{"compound": "monoclinic BaSrV4Mo2O16", "space_group": "C2/m", "method": "DFT-PBEsol", "remark": "doubtful: the cell and its end members may not have kept one structure", "mixing energy relative to BaV2MoO8 and SrV2MoO8 in the P-3m1 structure [meV/atom]": 0.764}